Computed values

PBEsol on HSE06 geometries run on β-Ga2O3 (space group C2/m), Be on Ga's site next to Zr on Ga's site, charge +1, spin 1/2, on the Ga site with 4 O at a mean 1.84 Å and the Ga site with 6 O at a mean 2.00 Å, about C1 symmetry, nucleus: Ga with 6 O at 1.91 to 2.11 Å, 2.11 Å from the atom with the most spin finished: quadrupole coupling eQVzz/h of ⁶⁹Ga = 18.4 MHz, net spin on the atom (in its Voronoi cell) = -0.006 electrons
DD-PBE0 on HSE06 geometries run on GaN (gallium mononitride), V_N–Mn_Ga, charge 0, spin 5/2, about Cs symmetry, nucleus: Ga with 4 N at 1.92 to 1.97 Å, 3.25 Å from the atom with the most spin, mean of 2 alike finished: quadrupole coupling eQVzz/h of ⁶⁹Ga = -8.46 MHz, net spin on the atom (in its Voronoi cell) = 0.007 electrons